Computed values

DFT-LDA predicts that cubic NbNiSn (space group F-43m) (at 3 GPa) (remark: without LO-TO splitting) has a highest optical phonon frequency at Γ of 236 cm^-1.

HSE06 hybrid DFT predicts that Na2Ga2SSe3 (space group C2) has a calculated minimum direct energy gap of 3.033 eV.

HSE06 hybrid DFT gives YTaAl (space group P4/nmm) a calculated electronic band gap of 0.00 eV.

DFT (PBEsol) gives trigonal In$_{6}$PAs$_{2}$Sb$_{3}$ (space group P3m1) a minimum optical phonon frequency ω$_{min}$ at the Γ point (imaginary modes negative) of 23.41 cm^-1, a mean phonon thermal conductivity κ$_{ph}$ at a temperature of 300 K of 7.806 W/m·K, a κ$_{ph}$(300 K) perpendicular to the c axis of 8.625 W/m·K and an average κ$_{L}$ at 300 K (isotopically pure) of 7.829 W/m·K.